DFT results

In12P6As3BiSb2 (P1) was studied in GGA-PBEsol, where its Bi–neighbour distance averaged over the 4 closest atoms equals 2.823 Å.